DFT results

crystal & case & theory & remark & shortest N–C bond length [Å] & max. N-C bond distance [Å] & interatomic distance between bonded N and Zr atoms [Å] & height above the topmost non-hydrogen atom of the adsorbate-free surface [Å] \\
\hline
α-cristobalite SiO2(101) with 4.9 single silanols per nm² & N atom (in C7H12NOZr; bonded to 2 C and Zr) of the adsorbed product of the step O-Zr(C5H5)(NMe2)2* + H2O → O-Zr(C5H5)(NMe2)(OH)* + HNMe2 (earlier: ZrCp(NMe2)3 binds at O-H and loses NMe2 as HNMe2), coverage 0.61 per nm² & r2SCAN+rVV10 & the product may have lower forms & 1.45 & 1.46 & 2.05 & 2.4 \\